{"compound": "Cu2BeGeS4", "space_group": "No. 82", "method": "GGA-PBEsol", "mean atomic volume [Å³ per atom]": 16.8}